formula, symmetry, functional, result
ZrW₂O₈, C2/c, DFT-PBEsol, median energy of optical transitions 6.308 eV
ordered Ti₀.₅Zr₀.₅S₂, C2/c, rev-vdW-DF2, median energy of optical transitions 2.112 eV
Al₃GaSe₂S₂Te₂, P1, DFT-HSE06, median energy of optical transitions 6.497 eV; enthalpy of mixing ΔH_mix from the Cc end members Ga₂SeSTe and Al₂SeSTe 3.800 meV atom⁻¹
Ba₃SiO₅, P4̄3m, DFT-HSE06, median energy of optical transitions 11.67 eV
Li₅CuO₄, C2/m, evGW@r2SCAN, median energy of optical transitions 9.153 eV
Mg₂NH, Fd3̄m, mBJ, median energy of optical transitions 7.227 eV
RbCsAu₄As₂, F222, DFT-HSE06, median energy of optical transitions 2.954 eV
LaBiO₂Br₂, P4mm, GW (G0W0 from r2SCAN), median energy of optical transitions 7.737 eV
LaTaN₂O, Fmmm, DFT-r2SCAN, median energy of optical transitions 4.601 eV
SnGeSe₂Te₂, P1, optB86b-vdW, median energy of optical transitions 3.014 eV
TeO₂, Pmc2₁, RS-DDH, median energy of optical transitions 8.075 eV
Sc₂CrO₆, I4̄2m, DFT-r2SCAN, median energy of optical transitions 5.858 eV